Computed values

| Crystal | Case | Theory | Remark | Mo 3d5/2 core-level binding energy relative to E$_F$ (calibrated against one experimental peak) [eV] | Mo 3d5/2 relative binding energy (substrate line set to zero) [eV] | Initial-state component of the Mo 3d5/2 binding energy shift with respect to the substrate line [eV] | Final-state (screening) contribution to the Mo 3d5/2 binding energy shift from the substrate line [eV] |
|---|---|---|---|---|---|---|---|
| pristine Mo(110) | surface Mo atom (bonded to 10 Mo, and to O of the adsorbate; level with the adsorbate-free surface's top heavy atom; one of 2 alike) beside reacted N2O (split into N2 (on Mo) and O (on Mo)), surface coverage 0.89 nm⁻² | r2SCAN ΔSCF on r2SCAN+rVV10 geometries | other products may be lower | 227.83 | -0.06 | 0.03 | -0.09 |